Calculated properties

## 4H-silicon carbide, Cl-vacancy pair (Cl(C)–V(Si)), 4H polytype, charge 0, spin 1/2, on the hexagonal site of C and the quasi-cubic site of Si, about C1 symmetry, nucleus: Cl with 3 Si at 2.26 to 2.28 Å, part of the defect, 3.02 Å from the atom with the most spin
DD-PBE0 on HSE06 geometries results
remark: the isotropic part lacks core polarization
Fermi contact term for ³⁵Cl: -5.38 MHz
axial part b of the chlorine-35 hyperfine interaction (where A∥ = a + 2b): 0.66 MHz

## corundum (aluminum oxide), Cl-H pair (Cl(O)–H(i)), charge +1, spin 1/2, about C1 symmetry, nucleus: Cl with 4 Al at 2.14 to 2.26 Å, part of the defect, 3.64 Å from the atom with the most spin
PBEsol on HSE06 geometries results
remark: this charge is never the stable one; the isotropic part lacks core polarization; in a test radical the isotropic part was over 25% off the all-electron value
Fermi contact term for ³⁵Cl: -0.32 MHz
axial part b of the chlorine-35 hyperfine interaction (where A∥ = a + 2b): 0.09 MHz

## carbon (Fd-3m), substitutional Cl (Cl(C)), charge +1, spin 1, about C2v symmetry, nucleus: Cl with 4 C at 1.69 to 2.03 Å, part of the defect, 2.03 Å from the atom with the most spin
PBEsol on HSE06 geometries results
remark: the isotropic part lacks core polarization; in a test radical the isotropic part was over 25% off the all-electron value
Fermi contact term for ³⁵Cl: 265 MHz
axial part b of the chlorine-35 hyperfine interaction (where A∥ = a + 2b): -9.20 MHz

## diamond cubic silicon, substitutional Cl (Cl(Si)), charge +2, spin 1/2, about C2v symmetry, nucleus: Cl with 2 Si at 2.39 to 2.47 Å, part of the defect, 2.97 Å from the atom with the most spin
r2SCAN on HSE06 geometries results
remark: the isotropic part lacks core polarization; in a test radical the isotropic part was over 25% off the all-electron value
Fermi contact term for ³⁵Cl: 249 MHz
axial part b of the chlorine-35 hyperfine interaction (where A∥ = a + 2b): -1.60 MHz

## monoclinic zirconium dioxide, Cl dopant on an O site (Cl(O)), charge 0, spin 1/2, on the O site with 3 Zr at a mean 2.09 Å, about C1 symmetry, nucleus: Cl with 3 Zr at 2.44 to 2.60 Å and 3 O at 2.64 to 2.71 Å, part of the defect, 2.44 Å from the atom with the most spin
PBEsol on HSE06 geometries results
remark: the isotropic part lacks core polarization; in a test radical the isotropic part was over 25% off the all-electron value
Fermi contact term for ³⁵Cl: -2.27 MHz
axial part b of the chlorine-35 hyperfine interaction (where A∥ = a + 2b): -0.32 MHz